Simulation summary

## CoPtNi2Si4 in Pm
SevenNet-0 (machine-learned potential) results
bulk modulus B_0: 166 GPa

## Se in #152
DFT (LDA) results
bulk modulus B_0: 39 GPa
measured: bulk modulus = 9.27 GPa (hexagonal, piston displacement)